First-principles data

atomic H adsorbed on Ir(211) precovered with 2.2 (Cp) per nm², 1.82 nm² cell by r2SCAN+rVV10//rev-vdW-DF2 (remark: the same calculation in rev-vdW-DF2 missed its lab check on clean surfaces; the clean surface's cell may differ in width) => change in adsorbate binding energy from the clean surface (positive = weakened, negative = strengthened) 0.23 eV
isolated O adatom on Al(110) by transition-state theory on r2SCAN+rVV10 (remark: this method missed its lab check on barriers) => hopping rate per path in the easiest direction at 25 °C 0.0014 s⁻¹, hopping rate per path in the easiest direction at 100 °C 2.1 s⁻¹, hopping rate per path in the easiest direction at 250 °C 8800 s⁻¹, hopping rate per path in the easiest direction at 400 °C 910000 s⁻¹
AlN:Zr with compensating cation vacancies, layered hexagonal with the layers fixed flat, cation-site fractions 6.25% Zr and 2.08% vacant, Al₄₄Zr₃N₄₈ SQS supercell, one configuration, coherent with wurtzite (0001) at -1% biaxial strain by r2SCAN+rVV10 => volume per cation site 18.94 Å3, ratio of lattice constants c/a 1.444, σ_∥ (mean in-plane stress, tensile positive) -35.2 GPa
zinc blende Zn₀.₆₇Mg₀.₃₃O doped with Al on 12.5% of cation sites, charge-compensated by cation vacancies on 6.25% of cation sites, zero stress, one Zn₂₃Mg₁₆Al₆O₄₈ special quasirandom structure (SQS) by DFT (LDA) (remark: not checked against measurements) => energy relative to the wurtzite phase 42.4 meV per formula unit
InAl₃P₄ (P-43m, No. 215), interstitial carbon, alloy with ordered site occupancies by DFT-HSE06 (remark: a lower state may be missing; this method missed its lab check on levels) => emission FWHM at room temperature for hole capture in charge state 0 0.26 eV
Co solute at the Σ7(0001) twist GB in hcp Ru, replacing Ru, 0.75 solute atoms per nm² by DFT-r2SCAN (remark: the functionals differ on the solute's moment) => Co dopant magnetic moment 1.78 μ_B
antiferrodistortive strontium titanate, palladium incorporated on the titanium sublattice, charge -1, spin 1/2, about C1 symmetry, nucleus: Ti with 6 O at 1.80 to 2.06 Å, 3.91 Å from the atom with the most spin by DFT-HSE06 (remark: some of the distortion may be the host's own) => local spin population from Voronoi analysis 0.030 electrons, l = 0 projected spin population in the atom's PAW sphere 0.003 electrons, p-projected spin magnetization within the atom's PAW sphere 0.005 electrons, integrated d spin density inside the atomic PAW sphere 0.031 electrons
coherent, periodic (110) multilayer of perovskite-phase BaTiO₃ and BaSnO₃, alternating 1 and 1 cation layers, zero stress, space group P4mm, pseudocubic axes with a ≤ b by r2SCAN+rVV10 (remark: not checked against measurements) => a 4.038 Å, cell length b 4.038 Å, lattice parameter c 4.121 Å, V_f.u. 67.18 Å3, average cation–anion–cation bond angle between linked octahedra 176.3 °
CdF₂(s) (Fm-3m), etch reaction CdF2(s) + H(Me2amd)(g) → CdF(Me2amd)(g) + HF(g) (Me2amd = N,N'-dimethylacetamidinate) by HSE06-D3(BJ)//r2SCAN+rVV10 (remark: only r2SCAN+rVV10 has a lab check's verdict) => overall energy of reaction per atom etched 2.76 eV
Ta(NH₂)I₅* → Ta(NH)I₅* + H* on the N-terminated ε-TaN(10-11) surface by harmonic transition-state theory on r2SCAN+rVV10//rev-vdW-DF2 (remark: the same calculation in rev-vdW-DF2 missed its lab check on barriers; may include the slab's own magnetism; a pose with a barely broken bond is lower; only an estimate, as no saddle converged) => common logarithm of the rate constant of the back reaction in s⁻¹ per site, at 300 °C and unit coverages 3.9
cation–anion codoped Pca2₁ ZrO₂ (Sc on 3.12% of cation sites, H on 1.56% of anion sites), σ = 0, Zr₃₁ScO₆₃H SQS (one configuration), monodomain, direction 1 = longest axis, direction 3 = +P defined from the fluorite structure by DFT-PBEsol (remark: not checked against measurements) => elastic constant C44 80 GPa, elastic constant C55 83 GPa, elastic constant C66 118 GPa
rhombohedral lanthanum aluminate (R-3c, No. 167), cobalt incorporated on the aluminum sublattice, total spin moment of 0 μB in the 0 charge state and 1 μB in the -1 charge state, with a metastable structure in the -1 charge state by DFT-r2SCAN (remark: a lower electronic state was found) => mass-weighted displacement ΔQ between charge states 0 and -1 1.82 amu^½ Å, largest atomic displacement between the 0 and -1 charge states 0.12 Å
gaseous ZnMe2(PMe3), name: dimethyl(trimethylphosphine)zinc by binary-encounter-Bethe (BEB) theory on G0W0 levels//ωB97X-D3(BJ) (remark: not checked against measurements) => electron-impact ionisation rate coefficient for Maxwellian electrons at kT = 2 eV 7.8e-16 m³/s, electron-impact ionisation rate coefficient for Maxwellian electrons at kT = 3 eV 5.4e-15 m³/s, electron-impact ionisation rate coefficient for Maxwellian electrons at kT = 5 eV 3.2e-14 m³/s, electron-impact ionisation rate coefficient for Maxwellian electrons at kT = 10 eV 1.6e-13 m³/s
Sn_5 cluster on 1L-MoTe₂, unreacted with the surface by DFT-PBEsol (remark: the same calculation in r2SCAN+rVV10 missed its lab check) => energy of the heaped or upright form relative to the flat-lying form -0.72 eV
Ge(111) surface with H termination, reaction SiCl2(g) + H* → SiHCl2* (insertion in a surface bond) at a surface Ge atom, 1.25 nm² simulation cell by transition-state theory on ωB97M-V//r2SCAN+rVV10 with a CCSD(T) cluster correction (remark: not checked against measurements) => log10 of the number of barrier crossings per second per free site from the gas at 1 Torr, 300 °C -1.5, log10 of the number of barrier crossings per second per free site from the gas at 1 Torr, 400 °C -1.0, log10 of the number of barrier crossings per second per free site from the gas at 1 Torr, 500 °C -0.7, log10[k(300 °C)/s⁻¹], starting from the adsorbed state 7.1, log10[k(400 °C)/s⁻¹], starting from the adsorbed state 7.8, log10[k(500 °C)/s⁻¹], starting from the adsorbed state 8.4
exchange reaction TiH₃F(g) + BH₃(g) → TiH₄(g) + BH₂F(g) by ωB97X-D3(BJ) => Ti–F interatomic distance for the bond that reacts in the first reactant 1.74 Å, Mayer's bond order for the reacting titanium-fluorine bond in the first-listed reactant 1.00, net charge on the Ti atom in reactant 1 by Hirshfeld partitioning 0.62 e, B–H interatomic distance for the bond undergoing reaction in the second reactant 1.20 Å, B–H Mayer bond order in the second reactant (reacting bond) 0.98, q_Hirshfeld(B) in reactant 2 0.18 e
(11-20)-oriented 4H-SiC with hydrogen surface termination outside the reaction site, band of the Si-H stretch of SiH bonded to three C (the higher in wavenumber of 2 such; 2 modes per cell) beside the reacting site before the step SiH4(g) → SiH3* + H* (at two bonded surface atoms (bare Si and bare C)), slab model with a cell area of 1.1 nm² by DFT-PBEsol => avg. bond length (stretching bonds) 1.500 Å
purple plague (AuAl₂) (Fm-3m, No. 225), bound S–vacancy pair, with the vacancy on the Al site,, 4 Au and 6 Al around the sulfur atom by DFT-r2SCAN => Bader charge on S -0.61 e, sulfur atomic volume V from Bader partitioning 21.1 Å3
Al(CH3)2 adsorbed on Al/Ni-terminated NiAl(110) precovered with 5.3 CH3 per nm², 0.94 nm² cell by rev-vdW-DF2 => adsorbate net charge from Bader charge analysis 0.45 e, ΔΦ_ads 0.13 eV, highest-frequency harmonic mode of the adsorbate 2992 cm⁻¹
Si(111), with one CH3 on each top Si atom, F atom (bonded to C of the surface) of reacted F2 (split into CH3F (with CH3 from the slab, with no bond to the surface) and F (on Si)), coverage 0.87 per nm² by HSE06 ΔSCF on r2SCAN+rVV10 geometries (remark: other products may be lower) => E_B(F 1s) (adsorbate-free surface E_vac = 0, calibrated to one experimental line) 691.13 eV
Nb₅B₆ (Cmmm, No. 65), with b the longer of the a and b axes by TASK (remark: not checked against measurements) => ballistic conductance per unit area across the (111) plane 0.581 ×10¹⁵ S/m², ⟨G/A⟩ in the ballistic limit, averaged over all plane normals 0.593 ×10¹⁵ S/m²
the gas-phase protolysis Ti(CH3)Cl3 + N2H4 → Ti(NH2NH)(CH3)Cl2 + HCl by ωB97X-D3(BJ) => length of the new titanium–nitrogen bond in the first reaction product 1.85 Å, Mayer bond order of the first product's new titanium–nitrogen bond 1.39, charge on Ti in the first product from Hirshfeld population analysis 0.44 e, newly formed H–Cl bond distance in product 2 1.28 Å, Mayer bond order (MBO) of the newly formed H–Cl bond in the second product 0.99
polar orthorhombic Pca21 phase of HfO₂ codoped with nitrogen on 1.56% and fluorine on 1.56% of the anion sites, Pbcm-mediated uniform switching, O displaced through the metal planes, Hf₃₂O₆₂NF supercell, no external stress by r2SCAN+rVV10 (remark: this method missed its lab check; real films switch at far lower fields) => intrinsic switching field from the maximum slope of the energy path, forward 19.3 MV/cm, intrinsic E_c from the steepest slope of the path (backward) 19.3 MV/cm
gas-phase oxidative addition MoCp(CO)(NO) + HBr → MoHCpBr(CO)(NO) by ωB97M-V//ωB97X-D3(BJ) (ωB97X-V for some structures) (remark: this method missed its lab check on transition metals' reaction enthalpies; the path may end in a higher isomer of the product) => molar reaction enthalpy Δ_rH at T = 298 K -180.4 kJ/mol, reaction Gibbs energy Δ_rG at 100 °C and 1 bar -123.6 kJ/mol, reaction Gibbs energy Δ_rG at 200 °C and 1 bar -108.0 kJ/mol, reaction Gibbs energy Δ_rG at 300 °C and 1 bar -92.4 kJ/mol, reaction Gibbs energy Δ_rG at 400 °C and 1 bar -76.8 kJ/mol
a-InZnO (In:Zn = 1:5), O atom (bonded to 1 In and 3 Zn; 3.14 Å from the defect) at an O vacancy (charge 0; the missing O was bonded to 1 In and 3 Zn; nearest metals Zn at 1.7 Å, In at 1.8 Å, Zn at 2.1 Å, Zn at 2.2 Å and Zn at 3.2 Å) by LAK on r2SCAN geometries (remark: such values missed their lab check; a learned potential made the glass; includes a lasting rearrangement of the glass) => electric quadrupole coupling constant C_Q of the O-17 nucleus 3.28 MHz
an NbOI2-type monolayer of HfOF2, in a form with no polar shift, on its own relaxed lattice by DFT-r2SCAN (remark: not checked against measurements; it has no polar well) => relative energy vs. the polar state 0.0 meV per 8-atom cell
molybdenum mononitride (MoN) (Pnma, No. 62), bound B–vacancy pair, with the vacancy on the Mo site,, relative to the defect-free crystal, B adjacent to 3 N, B₂H₆ as B source and H₂ as by-product, pure Mo as reservoir for the removed Mo by RPBE on rescaled r2SCAN geometries (remark: not checked against measurements; the defect's cell may have distorted, which slightly raises its energy) => E_sol (no ZPE) 1.62 eV, energy of dissolution (r2SCAN ZPVE included) 1.34 eV
boron nitride (BN) (F-43m, No. 216), defect pair of carbon incorporated on the boron sublattice and the boron vacancy, charge 0, spin 1, about Cs symmetry, nucleus: B with 4 N at 1.52 to 1.59 Å, 1.52 Å from the atom with the most spin, mean of 2 alike by r2SCAN on HSE06 geometries => boron-11 quadrupole coupling constant (QCC) -0.49 MHz, local spin population from Voronoi analysis -0.004 electrons
gaseous Hf(vinyl)Cl3, name: trichloro(vinyl)hafnium by binary-encounter-Bethe (BEB) theory on G0W0 levels//ωB97X-D3(BJ) (remark: not checked against measurements) => total ionisation cross section σ_ion for 100 eV electrons 18.5 Å², total ionisation cross section σ_ion for 200 eV electrons 14.4 Å², total ionisation cross section σ_ion for 500 eV electrons 8.28 Å², total ionisation cross section σ_ion for 1000 eV electrons 4.98 Å²
breaking of the silicon-silicon bond in Si(OH)₃-Si(SiH₃)₃ (a molecular model of silicon) by the OH⁻ ion in water, plus 3 explicit H2O, etchant conc. 1 M, proceeding associatively by r2SCAN-D4/SMD//B3LYP-D4 (remark: this method missed its lab check; in ωB97M-V/SMD it lies below a neighboring minimum, so is no barrier from that side) => relative Gibbs energy of TS2 (Si-Si cleavage, 25 °C, separated reactants = 0) 3.8 kJ/mol
tetragonal P42/nmc Hf₀.₅Zr₀.₅O₂ with Gd substituting 12.5% of the cation sites and charge-compensating vacancies on 3.12% of the O sites, -2% biaxial strain relative to the polar phase's (001) plane, lowest-energy orientation for this phase, one Hf₁₄Zr₁₄Gd₄O₆₂ SQS cell by DFT-r2SCAN (remark: the same calculation in r2SCAN+rVV10 missed its lab check; the tetragonal cell is distorted, and is tetragonal only on average; nearer to cubic than to tetragonal) => relative energy (polar Pca2_1 film = 0) -27.9 meV per formula unit
hafnium oxide (HfO₂) (Pca2₁, No. 29), tungsten incorporated on the hafnium sublattice, N↑ − N↓ equivalent to 0 μB at q = +2 and 1 μB at q = +1 by DFT-r2SCAN (remark: such energies were too low in their lab check) => vertical PL energy, conduction band electron captured by the defect at q = +2 1.66 eV, vertical optical ionization energy, electron to the conduction band, initial charge state +1 3.44 eV, vertical emission energy for radiative hole capture at charge state +1 1.50 eV, vertical hole photoionization energy of the defect in charge state +2 3.28 eV